r2SCAN on r2SCAN+rVV10 geometries gives a surface Si atom (bonded to 3 Si, and to Co of the adsorbate; 0.2 Å below the adsorbate-free surface's top heavy atom; one of 2 alike) beside the adsorbed product of the step Si-H* + CoCp2 → Si-Co(C5H5)* + CpH on Si(100)-(2×1):H with H–Si–Si–H dimers (at a coverage of 0.85/nm²) (remark: the product may have lower forms) a ground-state Bader charge of Si of 0.00 e and a Si Bader charge (core-hole state, incl. hole charge) of -1.25 e.

r2SCAN on r2SCAN+rVV10 geometries gives a Si atom (bonded to 2 H, and to O of the surface) of intact adsorbed SiH2 on OH-terminated α-cristobalite SiO2(101) bearing 4.9 single Si–OH groups per square nanometer (at a coverage of 0.61/nm²) (remark: at best metastable, as a reacted form is lower) a ground-state Bader charge of Si of 1.44 e, a Si Bader charge (core-hole state, incl. hole charge) of 1.22 e and a ΔN_Bader of the adsorbate (core-hole state minus ground state, overestimates charge transfer) of 0.34.